gaseous MnCl(CO)4, name: tetracarbonylchloromanganese | G0W0@ωB97X-D3(BJ)//ωB97X-D3(BJ) (remark: not checked against measurements) | ionization energy of occupied level 13, counted from the highest, degenerate levels grouped: 19.5 eV | ionization energy of occupied level 14, counted from the highest, degenerate levels grouped: 19.8 eV | ionization energy of occupied level 15, counted from the highest, degenerate levels grouped: 20.2 eV | ionization energy of occupied level 16, counted from the highest, degenerate levels grouped: 23.7 eV | ionization energy of occupied level 17, counted from the highest, degenerate levels grouped: 35.6 eV
gaseous Ta(NtBu)H3, name: (tert-butylimido)trihydridotantalum | G0W0@ωB97X-D3(BJ)//ωB97X-D3(BJ) (remark: not checked against measurements) | ionization energy of occupied level 13, counted from the highest, degenerate levels grouped: 26.8 eV